compound & space group & method & remark & log-log slope of magnetic moment versus volume & B [GPa] \\
\hline
Nb$_3$Fe$_8$Ir & P3m1 & DFT (r2SCAN) & - & 1.08 & 175 \\
LaCoB & P4/nmm & r²SCAN+rVV10 & - & -3.14 & 59.0 \\
Ti$_3$Cu$_4$Ga$_2$ & C2/m & DFT (r2SCAN) & - & 2.29 & 133 \\
Mo$_2$(PO$_4$)$_3$ & P$\bar{1}$ & r²SCAN+U & - & 0.01 & 57.6 \\
L10 manganese aluminum & - & DFT (r2SCAN) & - & 1.03 & 95.3 \\
HfFe$_6$Sn$_6$ & P6/mmm & DFT (r2SCAN) & - & 0.72 & 114 \\
La2Rh3PtP4 & P-4m2 & DFT (r2SCAN) & - & 1.94 & 158 \\
BaSr$_{12}$ & I4/m & DFT (r2SCAN) & - & -0.03 & 11.7 \\
DyScSb & P4/nmm & r²SCAN+rVV10 & 4f moments left out & 2.00 & 76.8 \\
Y$_{12}$Co$_6$Te & Im$\bar{3}$ & DFT (r2SCAN) & - & 2.72 & 53.0 \\
NiPt & C2/m & DFT (r2SCAN) & - & 0.77 & 224 \\
Zr$_2$TiAl & Fm$\bar{3}$m & DFT (r2SCAN) & - & 0.70 & 103 \\